the aqueous equilibrium [Co(H2O)6]²⁺ + C3H6NO2⁻ ⇌ [Co(C3H6NO2)(H2O)4]⁺ + 2 H2O, ligand, in any protonation state: β-alaninate; PBE0-D3(BJ)/SMD//B3LYP-D4 with 12 explicit outer waters (remark: the same calculation in ωB97M-V/SMD missed its lab check; the method's mean absolute error on like measurements is 2.2 log units); log10 of the binding constant at 25 °C 8.7
surface step Al(C2H5)3I* + TaI4* → Al(C2H5)2I* + Ta(C2H5)I4* on the aluminum-terminated (110) face of Al3Ta; r²SCAN+rVV10//rev-vdW-DF2 (remark: this method puts whole depositions too far uphill); reaction energy (each species adsorbed separately) 0.28 eV
gaseous ZnF2, name: zinc difluoride; ωB97M-V without VV10//ωB97X-D3(BJ) (remark: not checked against measurements); mean static electronic polarizability 3.11 Å³
MgO (space group Fm-3m), N on O's site, charge +2, spin 1/2, about C2v symmetry, nucleus: Mg with 5 O at 2.01 to 2.11 Å and 1 N at 2.33 Å, 2.33 Å from the atom with the most spin, mean of 2 alike; DD-PBE0 on HSE06 geometries (remark: this charge is never the stable one; the isotropic part lacks core polarization); isotropic ²⁵Mg hyperfine coupling a -0.81 MHz; axial ²⁵Mg hyperfine coupling b (A∥ = a + 2b) -1.02 MHz
gallium nitride, N-on-Ga antisite (NGa), charge +2, Cs symmetry; PBEsol at r²SCAN's lattice; bond length N-N (the shortest at the defect) 1.314 Å
Si(100)-(2×1):H with one H per dimer atom, reaction [C4H9O3P]H* + MoCl5 → [C4H9O3P]MoCl4* + HCl at a full inhibitor layer of butylphosphonic acid (bound by BuPO3H2 + H* → PC4H10O3* + H2; 5.1 per nm²), less one molecule per cell,, 1.18 nm² cell, gas at 10 Pa; transition-state theory on r²SCAN+rVV10 (remark: not checked against measurements; from a constrained structure, not a true saddle; the true top may be higher; with estimated vibrations); Arrhenius activation energy of the reaction from the adsorbed state (400 °C) 0.68 eV; log10 of the prefactor of the reaction from the adsorbed state in s⁻¹ (400 °C) 12.7; log10 of the rate constant of the reaction from the adsorbed state in s⁻¹ (400 °C) 7.7; log10 of the reaction probability per collision (400 °C) -4.9
the reaction Ir(cod)* → Ir* + cod* on Al/Ir-terminated IrAl(110), cod: 1,5-cyclooctadiene; rev-vdW-DF2 (remark: a much lower path may exist; DFT didn't follow the whole path); Ir-C distance in the transition state (breaking bond) 2.94 Å; magnitude of the transition state's imaginary frequency (rigid slab) 63 cm-1; net Bader charge on the adsorbate in the transition state -1.22 e; zero-point correction to the forward barrier -0.09 eV
amorphous Si3N4 with 4.3 NH2 and 4.3 NH per 100 Å² of surface, reaction C5H7O2* + H* → Hacac at a full inhibitor layer of acetylacetone (enol) (bound by Hacac + NH2* → C5H7O2* + NH3; 3.4 per nm²), 1.16 nm² cell; r²SCAN+rVV10 (remark: this method missed its lab check on layers' densities and losses; a higher saddle may lie on the way; from a constrained structure, not a true saddle; its edge-sharing tetrahedra may be unusually reactive; one patch of a glass that a learned potential made; the slab has a lower form); activation barrier 4.23 eV
solid Ta(C5H10N)5 (C5H10N has SMILES C1CC[N-]CC1), molecular crystal, space group P21/c, 4 formula units per primitive cell; r²SCAN-D4//rev-vdW-DF2 (remark: the same calculation in rev-vdW-DF2 missed its lab check on differences between like compounds); static sublimation energy (no vibrations) 128.0 kJ/mol; sublimation enthalpy at 298 K (estimated as the static energy minus 2RT) 123.0 kJ/mol; D4 dispersion part of the static sublimation energy 100.4 kJ/mol
the gas-phase dissociative electron attachment e⁻ + VBr2 → VBr + Br⁻; CCSD(T)//ωB97X-D3(BJ) (remark: not checked against measurements); thermochemical threshold energy at 0 K 1.01 eV
alpha-alumina, F–Ga defect pair (FO–GaAl), charge +1, atom: Ga with 5 O at 1.84 to 2.05 Å and 1 F at 2.27 Å, part of the defect; HSE06 ΔSCF on r²SCAN geometries (remark: such values missed their lab check, which had only other elements); core-level Ga 2p binding-energy shift (relative to Ga on Al's site at charge 0) 0.78 eV
In-Ga-Zn oxide (amorphous, 1:1:2 metal atomic ratio), O atom (neighbours Ga at 1.85 Å (which has 4 O), Zn at 1.99 Å (4 O), Zn at 2.04 Å (4 O), Zn at 2.22 Å (4 O); 2.37 Å from the defect) at interstitial H (charge -1; as H on metal; nearest metals Zn at 1.7 Å, In at 1.9 Å, Zn at 2.3 Å, Zn at 2.9 Å and Ga at 3.1 Å); r²SCAN ΔSCF (remark: not checked against measurements; a learned potential made the glass; usually not the lowest form at this charge; includes a lasting rearrangement of the glass; without the cell's charged background, about 0.2 eV higher per unit of positive charge); core-level O 1s binding-energy shift (relative to its element's mean in the defect-free film) -0.20 eV
bare Mo(110), ordered monolayer of the thiol C8H18S (R-SH → RS* + ½ H2, R = octyl), 4.09 molecules per nm², 2 per cell; rev-vdW-DF2 (remark: this kind of calculation missed its lab check; such tilts were far too large); mean tilt of the tails from the surface normal 45 degrees
gas-phase ion-pair formation e⁻ + nBuSH → nPr⁺ (rearranged) + CH2SH⁻ + e⁻, parent molecule: 1-butanethiol; PBE0-D3(BJ)//ωB97X-D3(BJ) (remark: not checked against measurements); thermochemical threshold energy at 0 K 10.12 eV
amorphous SiO2 with 4.1 OH per nm², MoCl5 adsorbed on a full inhibitor layer of butylphosphonic acid (bound by BuPO3H2 + OH* → PC4H10O3* + H2O; 3.4 per nm²), less one molecule per cell,, 1.45 nm² cell; transition-state theory on HSE06-D3(BJ)//r²SCAN+rVV10 (remark: not checked against measurements; one patch of a glass that a learned potential made; the slab has a lower form; with estimated vibrations); Arrhenius activation energy of molecular desorption (400 °C) 1.77 eV; log10 of the rate constant of molecular desorption in s⁻¹ (250 °C) 0.5; log10 of the rate constant of molecular desorption in s⁻¹ (400 °C) 4.3; log10 of the rate constant of molecular desorption in s⁻¹ (550 °C) 6.7
wurtzite Ga0.75Sc0.25N with B on 8.33% of the cation sites, stress-free, one quasi-random Ga32Sc12B4N48 cell, single domain; r²SCAN (remark: not checked against measurements); elastic constant C11 274 GPa; elastic constant C12 128 GPa; elastic constant C13 113 GPa; elastic constant C33 269 GPa; elastic constant C44 80 GPa